Simulation summary

DFT-PBE predicts that orthorhombic RuIr (001) (space group Pmmn, No. 59) (4.7 Å film) has an average nearest-neighbor distance of 2.590 Å, a separation of the film's two opposite outermost atomic planes of 3.641 Å and a shortest interatomic distance d_min of 2.590 Å.
SevenNet-0 (machine-learned potential) gives orthorhombic VMnAlB2 (space group Amm2, No. 38) a lowest Γ-point phonon frequency excluding acoustic modes (imaginary reported as negative) of 142.6 cm⁻¹.
revTPSS predicts that orthorhombic Hg5STe4 (space group Imm2, No. 44) (remark: doubtful: it includes the strain energy of another functional's geometry) has a formation energy per atom of -0.08 eV per atom.
DFT-r2SCAN predicts that a Sc_In× center in rhombohedral ScInN2 (space group R-3m, No. 166) (32-atom cell) has a computed max. energy gap near E_F of 1.473 eV and a computed energy gap between occupied and unoccupied states of 1.473 eV.
MACE-MPA-0 (machine-learned potential) gives a neutral O interstitial in RuO2 (space group P42/mnm) (24-atom cell, Ru-rich) an E_f of 4.09 eV.
PBE+rVV10L predicts that monoclinic TiW3Ge8 (space group Pm, No. 6) has a computed band gap E_g of 0.00 eV.
DFT-PBE gives Sb substituting for Ti in TaTiCN (space group P4/mmm) (1 in 8) an a of 3.120 Å, a lattice parameter c of 4.415 Å, a mean dopant-site bond length (CN = 6) of 2.236 Å and a relative variation of the volume per atom of 2.660 %.
HSE06@PBE gives the (001) facet of wulfenite (lead molybdate) (9.0 Å film) a computed band gap E_g of 3.76 eV.
WC predicts that the (110) facet of tetragonal tungsten phosphide (WP) (space group I4_1md, No. 109) (3.4 Å film) (remark: doubtful: it includes the strain energy of another functional's geometry) has a surface energy σ of 2.19 J/m2.
DFT-HSE06 gives a neutral Al interstitial in GaAl4As5 (space group Cm) (30-atom cell) (remark: doubtful) a net spin magnetization integrated over the cell of 0.500 Bohr magnetons and a maximum site-projected spin moment of 0.018 Bohr magnetons.
DFT-PBE gives CuPt-ordered AlGaAs2 (11-20) (6.1 Å film) a computed band gap E_g of 0.36 eV.
PW91 predicts that PtAg3 (space group Pm-3m) has an electronic DOS in a window of about ±0.2 eV centered on the Fermi energy of 0.323 states/eV per atom and a mean Fermi velocity ⟨v_F⟩ of 8.698 10⁵ m/s.